DFT results

| Compound | Space group | Case | Method | Remark | Result |
|---|---|---|---|---|---|
| wurtzite AlN | P63mc | B on Al's site next to Hf on Al's site, in its lowest form at each charge | HSE06 | not checked against measurements | (+/0) charge transition level above the VBM 4.64 eV; pressure dependence of the (+1/0) level above EV, d(ET − EV)/dP 6 meV/GPa; pressure coefficient of the energy separation from the (+1/0) level up to the CBM 38 meV/GPa |
| wurtzite GaN | P6_3mc | defect pair of a sulfur-on-nitrogen substitution and a gallium-site vacancy, net spin 3 μB at charge +1 and 2 μB at charge 0, in a metastable form at charge 0 | HISS | the spin is unsure; such values missed their lab check | emission FWHM at 0 K for electron capture in charge state +1 0.44 eV; spectral width of the emission at T = 0 K (h⁺ capture, initial q = 0) 0.43 eV |